Compound	System	Method	Remark	Result
dried a-SiO₂ substrate with strained Si exposed at the surface and free OH at 1.4 groups/nm²	reaction [C6H5N]H* + Ru(EtCp)2 → [C6H5N]Ru(EtCp)* + EtCpH (Ru(EtCp)2 = bis(ethylcyclopentadienyl)ruthenium) at a full inhibitor layer of aniline (bound by aniline → C6H6N* + H*; 1.4 per nm²), less one molecule per cell,, A = 1.45 nm², P = 10 Pa	transition-state theory on ωB97M-V//r²SCAN+rVV10	not checked against measurements; crowded by its periodic images; one patch of a glass that a learned potential made; the slab has a lower form; with estimated vibrations	log10 of the first-order rate constant for reaction of the adsorbed species, in s⁻¹, at 250 °C -20.7
OH-terminated amorphous HfO₂ (6.7 OH nm⁻²)	reaction O-H* + HfCl4 → O-HfCl3* + HCl at a full inhibitor layer of trichloro(propyl)silane (bound by Si(nPr)Cl3 + H* → SiC3H7Cl2* + HCl; 2.5 per nm²), less one molecule per cell,, slab cell with a surface area of 1.19 nm²	r²SCAN+rVV10	one patch of a glass that a learned potential made	Bader atomic charge of the H atom taking part in the reaction, at the transition state 0.45 e; Bader atomic charge of the Hf atom taking part in the reaction, at the transition state 2.56 e; Bader atomic charge of the Cl atom taking part in the reaction, at the transition state -0.50 e
bare (100) face of TiN	reaction C2H5* → C2H4 + H* at a full inhibitor layer of iodoethane (bound by EtI → C2H5* + I*; 1.7 per nm²), slab cell with a surface area of 1.78 nm²	transition-state theory on optB88-vdW//r²SCAN+rVV10	r2SCAN+rVV10 missed its lab check on layers' densities and losses	Arrhenius activation energy of the forward reaction at 250 °C 1.10 eV; log10 k_fwd (k_fwd in s⁻¹) at 250 °C 2.6; log10 of the rate constant of the reverse reaction in s⁻¹ at 250 °C 9.1; Arrhenius desorption energy E_des of the gaseous product, T = 250 °C 0.68 eV; base-10 logarithm of the product desorption rate constant in s⁻¹ at 250 °C 9.2
clean W(110)	MoCl5 adsorbed on a full inhibitor layer of benzoic acid (bound by PhCOOH → C7H5O2* + ½ H2; 2.0 per nm²), A = 1.48 nm², P = 10 Pa	transition-state theory on optB88-vdW//r²SCAN+rVV10	not checked against measurements; the inhibitors move aside, over an unknown barrier; with estimated vibrations	log10 of the equilibrium fractional coverage by the intact molecule at 400 °C, ignoring reactions -2.5
bare Ru(10-10)	reaction MoCl5 → MoCl4* + Cl* at a full inhibitor layer of (dimethylamino)trimethylsilane (bound by SiMe3(NMe2) → SiC5H14N* + ½ H2; 2.2 per nm²), 0.92 nm² cell, gas at 10 Pa	transition-state theory on optB88-vdW//r²SCAN+rVV10	not checked against measurements; its electronic state is in doubt; r2SCAN+rVV10's magnetism here may be an artefact; with estimated vibrations	Arrhenius activation energy of the surface reaction starting from the adsorbed state at 400 °C 0.44 eV; log10 of the first-order rate constant for reaction of the adsorbed species, in s⁻¹, at 400 °C 9.9; log10 of the rate constant of the reverse reaction in s⁻¹ at 400 °C 12.8; log10 of the gross forward rate per site in s⁻¹ at 400 °C, not corrected for the reverse reaction 4.1
clean Cu(111)	reaction SiMe2Cl2 → SiC2H6Cl* + Cl* (SiMe2Cl2 = dichlorodimethylsilane), slab cell with a surface area of 0.88 nm²	rev-vdW-DF2//r²SCAN+rVV10	r2SCAN+rVV10 missed its lab check on barriers	barrier height measured from the adsorbed state 0.90 eV; ΔETS (vs. separated reactants) 0.51 eV